pristine Mo(110), reaction Mo(NMe2)4 → Mo(NMe2)3* + NMe2* (Mo(NMe2)4 = tetrakis(dimethylamido)molybdenum), 1.12 nm² periodic slab model | RPBE//r²SCAN+rVV10 (remark: r2SCAN+rVV10 missed its lab check on barriers; a higher saddle may lie on the way; other bonds change too) | saddle-point energy relative to the isolated reactants -0.37 eV
(101) surface of α-cristobalite SiO<sub>2</sub> at a coverage of 4.9 NH<sub>2</sub> nm⁻², reaction NH2* + BuSH → SBu* + NH3 (BuSH = butanethiol), 1.63 nm² periodic slab model | ωB97M-V//r²SCAN+rVV10 with a CCSD(T) cluster correction (remark: r2SCAN+rVV10 missed its lab check on barriers; a higher saddle may lie on the way; the slab has a lower form; the surface is metastable, as it has a lower form) | saddle-point energy relative to the isolated reactants 0.49 eV
pristine Cu(111), reaction Ru(EtCp)2 → C14H17Ru* + H* (by C-H scission; Ru(EtCp)2 = bis(ethylcyclopentadienyl)ruthenium) at a full inhibitor layer of butylphosphonic acid (bound by BuPO3H2 → PC4H10O3* + ½ H2; 5.4 per nm²), less one molecule per cell,, 1.48 nm² periodic slab model | rev-vdW-DF2//r²SCAN+rVV10 (remark: not checked against measurements; an unconfirmed saddle; the inhibitors move aside, over an unknown barrier; the reference layer relaxed to a lower form) | saddle-point energy relative to the isolated reactants 2.55 eV | ΔE‡ (from the adsorbed state) 2.99 eV | change in transition-state energy due to the inhibitor (inhibited − uninhibited, most favorable site on each) 2.21 eV
amorphous TiO<sub>2</sub> with 4.1 OH per 100 Å² of surface, reaction O-H* + Hf(NMe2)4 → O-Hf(NMe2)3* + HNMe2 (Hf(NMe2)4 = tetrakis(dimethylamido)hafnium) at a full inhibitor layer of acetylacetone (enol) (bound by Hacac + OH* → C5H7O2* + H2O; 2.0 per nm²), less one molecule per cell,, 1.46 nm² periodic slab model | rev-vdW-DF2//r²SCAN+rVV10 (remark: not checked against measurements; one patch of a glass that a learned potential made) | saddle-point energy relative to the isolated reactants -0.91 eV | ΔE‡ (from the adsorbed state) 0.57 eV | change in transition-state energy due to the inhibitor (inhibited − uninhibited, most favorable site on each) 0.86 eV | adsorbed-product state energy with respect to the isolated reactants -2.07 eV | reaction energy from the separated reactants to the separated products -2.17 eV
TiN(100) (clean surface), reaction Ru(C6H6)(chd) → Ru(chd)* + C6H6* (Ru(C6H6)(chd) = (benzene)(1,3-cyclohexadiene)ruthenium) at a full inhibitor layer of bis(dimethylamino)dimethylsilane (bound by SiMe2(NMe2)2 → SiC4H12N* + C2H6N*; 1.1 per nm²), 1.78 nm² periodic slab model | optB88-vdW//r²SCAN+rVV10 (remark: not checked against measurements; an unconfirmed saddle) | saddle-point energy relative to the isolated reactants 0.84 eV | change in transition-state energy due to the inhibitor (inhibited − uninhibited, most favorable site on each) 1.82 eV
amorphous HfO<sub>2</sub> with 6.7 OH per 100 Å² of surface, reaction [I]* + HfCp(NMe2)3 → NMe2* + [I]Hf(C5H5)(NMe2)2 (HfCp(NMe2)3 = (cyclopentadienyl)tris(dimethylamido)hafnium) at a full inhibitor layer of iodoethane (bound by EtI → C2H5* + I*; 1.7 per nm²), less one molecule per cell,, 1.19 nm² periodic slab model | ωB97M-V//r²SCAN+rVV10 (remark: not checked against measurements; one patch of a glass that a learned potential made) | saddle-point energy relative to the isolated reactants 0.25 eV | ΔE‡ (from the adsorbed state) 1.78 eV
pristine W(110), reaction Mo(CO)6 → Mo(CO)6* (between the inhibitors) at a full inhibitor layer of isopropanol (bound by iPrOH → C3H7O* + ½ H2; 4.0 per nm²), 1.48 nm² periodic slab model | rev-vdW-DF2//r²SCAN+rVV10 (remark: not checked against measurements; the inhibitors move aside, over an unknown barrier; the top may be a constrained point on the way into the layer) | saddle-point energy relative to the isolated reactants 1.13 eV | ΔE‡ (from the adsorbed state) 1.46 eV
amorphous Al<sub>2</sub>O<sub>3</sub> with 7.2 OH per 100 Å² of surface, reaction O-H* + MoCl5 → O-MoCl4* + HCl at a full inhibitor layer of 1,2,4-triazole (bound by triazole + OH* → C2H2N3* + H2O; 2.7 per nm²), less one molecule per cell,, 1.11 nm² periodic slab model | optB88-vdW//r²SCAN+rVV10 (remark: not checked against measurements; one patch of a glass that a learned potential made; the slab has a lower form) | saddle-point energy relative to the isolated reactants -1.31 eV | ΔE‡ (from the adsorbed state) 0.53 eV | change in transition-state energy due to the inhibitor (inhibited − uninhibited, most favorable site on each) -0.08 eV | adsorbed-product state energy with respect to the isolated reactants -2.22 eV | reaction energy from the separated reactants to the separated products -1.67 eV
amorphous Ta<sub>2</sub>O<sub>5</sub> with 4.7 OH per 100 Å² of surface, reaction MoF6 → MoF5* + F* (with one of the surface's O pulled off it and onto the Mo in the product's settled form), 1.27 nm² periodic slab model | HSE06-D3(BJ)//r²SCAN+rVV10 (remark: r2SCAN+rVV10 missed its lab check on barriers; one patch of a glass that a learned potential made; the slab has a lower form) | saddle-point energy relative to the isolated reactants -0.97 eV
H/Si(100)-(2×1) at one H per dimer atom, reaction Si-H* + Ru(EtCp)2 → Si-Ru(EtCp)* + EtCpH (Ru(EtCp)2 = bis(ethylcyclopentadienyl)ruthenium) at a full inhibitor layer of butylphosphonic acid (bound by BuPO3H2 + H* → PC4H10O3* + H2; 5.1 per nm²), less one molecule per cell,, 1.18 nm² periodic slab model | optB88-vdW//r²SCAN+rVV10 (remark: not checked against measurements; a structure isn't fully relaxed; a surface atom is drawn up, over an unknown barrier; from a constrained structure, not a true saddle; its electronic state is in doubt; other bonds change too) | saddle-point energy relative to the isolated reactants 5.42 eV | ΔE‡ (from the adsorbed state) 6.44 eV
clean (001) surface of C54-type TiSi<sub>2</sub>, reaction Ru(tmm)(CO)3 → Ru(tmm)(CO)2* + CO* (Ru(tmm)(CO)3 = tricarbonyl(trimethylenemethane)ruthenium) at a full inhibitor layer of 3-hexyne (bound by hexyne → C6H9* + H*; 2.6 per nm²), 1.57 nm² periodic slab model | rev-vdW-DF2//r²SCAN+rVV10 (remark: not checked against measurements; an unconfirmed saddle; the slab has a lower form) | saddle-point energy relative to the isolated reactants 1.12 eV | ΔE‡ (from the adsorbed state) 1.44 eV | change in transition-state energy due to the inhibitor (inhibited − uninhibited, most favorable site on each) 3.38 eV
amorphous Si3N4 with 4.3 NH2 and 4.3 NH per nm², reaction [C2F3O2]* + Ru(EtCp)2 → EtCp* + [C2F3O2]Ru(EtCp) (Ru(EtCp)2 = bis(ethylcyclopentadienyl)ruthenium) at a full inhibitor layer of CF3COOH (bound by CF3COOH + NH2* → C2O2F3* + NH3; 3.4 per nm²), less one molecule per cell,, 1.16 nm² cell | HSE06-D3(BJ)//r²SCAN+rVV10 (remark: not checked against measurements; from a constrained structure, not a true saddle; its edge-sharing tetrahedra may be unusually reactive; one patch of a glass that a learned potential made; the slab has a lower form) | saddle-point energy relative to the isolated reactants 4.54 eV | ΔE‡ (from the adsorbed state) 5.35 eV
hydrogenated amorphous silicon carbonitride (SiCN:H) with 39% H (modelled as Si36N22C28H54), reaction Si-CH3 + H2O → Si-OH + CH4 of one molecule with one Si-CH3 bond, at one 1.85 Å bond picked for a low product, with the attacked Si bonded to 2 N and 2 C, and the leaving C to 3 H and 1 Si at angles of 108°, 110° and 114° to the bond | r²SCAN on r²SCAN+rVV10 geometries (remark: barely checked against measurements; the glass is a bond-switching model; probably about 0.2 eV too low, to judge by coupled cluster on molecules) | transition state energy E<sub>TS</sub> (referenced to the free gas and pristine glass) 2.72 eV | activation barrier ΔE‡ referenced to the molecule's most stable precursor state at the bond 3.00 eV
clean InN(0001)-2×2 with In adatoms, reaction H2O(g) → OH* + H* (dissociative adsorption; OH goes to the In rest atom and H to the In adatom) at an adatom and the nearest rest atom (bare In and bare In), 1.30 nm² cell | RPBE//r²SCAN+rVV10 (remark: r2SCAN+rVV10 missed its lab check on barriers; its electronic state is in doubt) | energy of the transition state above the separated reactants 0.48 eV
Si<sub>2</sub>N<sub>2</sub>O glass, reaction Si-O + H2O → Si-OH + H-O of one molecule with one Si-O bond, averaged over 3 representative bonds | r²SCAN+rVV10 (remark: barely checked against measurements; a learned potential made the glass; probably about 0.2 eV too low, to judge by coupled cluster on molecules; at some sites the attacked bond doesn't fully break) | transition state energy E<sub>TS</sub> (referenced to the free gas and pristine glass) 2.22 eV
pristine Ru(0001), reaction Ru(EtCp)(dmpd) → C14H19Ru* + H* (by C-H scission; Ru(EtCp)(dmpd) = (2,4-dimethylpentadienyl)(ethylcyclopentadienyl)ruthenium), 1.01 nm² periodic slab model | optB88-vdW//r²SCAN+rVV10 (remark: r2SCAN+rVV10 missed its lab check on barriers; a lower path may exist) | saddle-point energy relative to the isolated reactants -1.05 eV
P2O5-SiO2 glass with an atomic ratio Si:P of 8:1 (model composition Si<sub>32</sub>P<sub>4</sub>O<sub>74</sub>), reaction P=O + HF → P(F)-OH of one molecule with one P=O bond, lowest-lying among such bonds considered | PBE0-D3(BJ) on r²SCAN+rVV10 geometries (remark: barely checked against measurements; the glass is a bond-switching model; probably about 0.2 eV too low, to judge by coupled cluster on molecules) | transition state energy E<sub>TS</sub> (referenced to the free gas and pristine glass) 0.17 eV
porous carbon-doped oxide (SiCOH) with a methyl-to-silicon ratio of 2:3 (Si<sub>27</sub>C<sub>18</sub>O<sub>45</sub>H<sub>54</sub> supercell), reaction Si-CH3 + H2O → Si-OH + CH4 of one molecule with one Si-CH3 bond, single site chosen for a low-energy product: bond length 1.84 Å, Si under attack with 3 O and 1 C neighbors, departing C with 3 H and 1 Si neighbors and angles to the bond of 110°, 111° and 111° | PBE0-D3(BJ) on r²SCAN+rVV10 geometries (remark: barely checked against measurements; the glass is a bond-switching model; probably about 0.2 eV too low, to judge by coupled cluster on molecules) | transition state energy E<sub>TS</sub> (referenced to the free gas and pristine glass) 1.96 eV | activation barrier ΔE‡ referenced to the molecule's most stable precursor state at the bond 2.10 eV
Si<sub>4</sub>O<sub>5</sub>N<sub>2</sub> glass, reaction Si-O + H2O → Si-OH + H-O of one molecule with one Si-O bond, averaged over 3 representative bonds | r²SCAN+rVV10 (remark: barely checked against measurements; a learned potential made the glass; probably about 0.2 eV too low, to judge by coupled cluster on molecules; at some sites the attacked bond doesn't fully break; at some sites a higher saddle may lie on the way) | transition state energy E<sub>TS</sub> (referenced to the free gas and pristine glass) 1.58 eV | activation barrier ΔE‡ referenced to the molecule's most stable precursor state at the bond 2.00 eV
GeS<sub>2</sub> glass, reaction Ge-S + HF → Ge-F + H-S of one molecule with one Ge-S bond, lowest-lying among such bonds considered | PBE0-D3(BJ) on r²SCAN+rVV10 geometries (remark: barely checked against measurements; a learned potential made the glass; probably about 0.2 eV too low, to judge by coupled cluster on molecules; the molecule may have easier ways to react; includes a lasting rearrangement of the glass; a higher saddle may lie on the way) | transition state energy E<sub>TS</sub> (referenced to the free gas and pristine glass) 0.09 eV
hydrogenated amorphous silicon, with 10% H (modelled as H12Si108), reaction Si-H + H2O → Si-OH + H2 of one molecule with one Si-H bond, at one 1.5 Å bond picked as typical, with the attacked Si bonded to 2 H and 2 Si, and the leaving H to 1 Si | r²SCAN+rVV10 (remark: barely checked against measurements; a learned potential made the glass; some cells of the glass have a lower form; probably about 0.2 eV too low, to judge by coupled cluster on molecules) | transition state energy E<sub>TS</sub> (referenced to the free gas and pristine glass) 1.32 eV
Si<sub>28</sub>B<sub>6</sub>P<sub>4</sub>O<sub>75</sub> glass (a borophosphosilicate with Si, B and P in the atomic proportions 14:3:2), reaction Si-O + NH3 → Si-NH2 + H-O of one molecule with one Si-O bond, at one 1.65 Å bond selected for low product energy, attacked Si coordinated by 4 O, leaving O by 1 P and 1 Si, Si–O–P angle 137° | PBE0-D3(BJ) on r²SCAN+rVV10 geometries (remark: barely checked against measurements; the glass is a bond-switching model; probably about 0.2 eV too low, to judge by coupled cluster on molecules) | transition state energy E<sub>TS</sub> (referenced to the free gas and pristine glass) 0.56 eV | activation barrier ΔE‡ referenced to the molecule's most stable precursor state at the bond 0.85 eV
amorphous InGaZnO<sub>4</sub> with 6.9 OH per 100 Å² of surface, reaction O-[C3H9Si]* + MoO2Cl2 → O-MoO2Cl* + [C3H9Si]Cl at a full inhibitor layer of (dimethylamino)trimethylsilane (bound by SiMe3(NMe2) + H* → SiC3H9* + C2H7N; 3.4 per nm²), less one molecule per cell,, 1.16 nm² periodic slab model | rev-vdW-DF2//r²SCAN+rVV10 (remark: not checked against measurements; an unconfirmed saddle; one patch of a glass that a learned potential made; other bonds change too; the slab has a lower form) | saddle-point energy relative to the isolated reactants 0.69 eV | ΔE‡ (from the adsorbed state) 1.79 eV
Al<sub>2</sub>SiO<sub>5</sub> glass, reaction Si-O + H2O → Si-OH + H-O of one molecule with one Si-O bond, averaged over 3 representative bonds | PBE0-D3(BJ) on r²SCAN+rVV10 geometries (remark: barely checked against measurements; a learned potential made the glass; probably about 0.2 eV too low, to judge by coupled cluster on molecules; the search is unsure in glasses with a metal; at some sites the attacked bond doesn't fully break; at some sites a higher saddle may lie on the way) | transition state energy E<sub>TS</sub> (referenced to the free gas and pristine glass) 1.43 eV